First-principles data

ordered Mg0.5Zn0.5SiO3 (No. 8) by GGA-PBEsol (remark: doubtful: the cell and its end members may not have kept one structure) → formation energy referenced to the C2/m phases of MgSiO3 and ZnSiO3 3.040 meV per atom